Simulation summary

a-SiO₂ (4.1 OH/nm²), band of the bend of CH bonded to two C and Hf (the 4th highest in wavenumber of 5 such; 2 modes per cell) at the reacting site before the step O-H* + O-Hf(C5H5)(NMe2)2* → (O)2Hf(C5H5)(NMe2)* + HNMe2 (earlier: HfCp(NMe2)3 binds at O-H and loses NMe2 as HNMe2), 1.5 nm² cell
functional: PBEsol
remark: such values missed their lab check in r2SCAN+rVV10; one small patch, and a learned potential made the glass
intensity-weighted centroid of the harmonic frequencies: 886 cm^-1

gaseous SbFBr2⁺, doublet, cation of: dibromofluoroantimony
functional: ωB97X-D3(BJ)
harmonic vibrational frequency of mode 1 of 6 (ascending order): 125 cm^-1
harmonic vibrational frequency of mode 2 of 6 (ascending order): 142 cm^-1
harmonic vibrational frequency of mode 3 of 6 (ascending order): 171 cm^-1
harmonic vibrational frequency of mode 4 of 6 (ascending order): 196 cm^-1
harmonic vibrational frequency of mode 5 of 6 (ascending order): 284 cm^-1
harmonic vibrational frequency of mode 6 of 6 (ascending order): 696 cm^-1